formula; symmetry; system; theory; remark; result
BaSiSe3; C2/m, No. 12; As(Se) center (3-fold site), 16.7% As; r2SCAN meta-GGA; -; "lattice constant a 10.80 Å; lattice constant b 9.403 Å; lattice constant c 5.584 Å; mean distance from the doped site to its 2 nearest neighbours 2.366 Å; change in volume per atom -2.845 %"
Ta2TiMgO8; C2, No. 5; Al(Ti) center, 1 in 4; PET-OMat-S+D3(BJ) (machine-learned potential); -; substitution energy 1.53 eV
BaInP; Pnma; -; HSE06 hybrid DFT; doubtful: it includes the strain energy of another functional's geometry; formation energy -0.87 eV/atom
GaPtGe; F-43m, No. 216; neutral Va(Ga) center, 24-atom cell, from the pure elements; DFT-LDA; doubtful: it includes the strain energy of another functional's geometry; formation energy 1.82 eV
NiPt2Mg; P4/mmm, No. 123; neutral Va(Ni) center, 32-atom cell, from the pure elements; GGA-PBEsol; -; formation energy 1.16 eV
SnIn2Mg9; P4/mmm, No. 123; Cd(Mg) center (site 1 of 4), 1 in 36; PBEsol+D3(BJ); doubtful: it includes the strain energy of another functional's geometry; substitution energy 0.16 eV
Cu7PdPt4; P-3m1, No. 164; Mn(Cu) center (site 1 of 4), 14.3% Mn; TPSS; -; "density of states within about 0.4 eV of the Fermi level 0.523 states/eV per atom; spin polarisation near the Fermi level -3.77 %; net spin moment of the cell 4.097 μB; largest spin moment on one atom 3.502 μB"
Ag12Cu2Zn; Immm, No. 71; -; r2SCAN meta-GGA; -; "density of states within about 0.4 eV of the Fermi level 0.266 states/eV per atom; energy of mixing from CuAg4 and ZnAg4 in the Immm structure -2.779 meV/atom"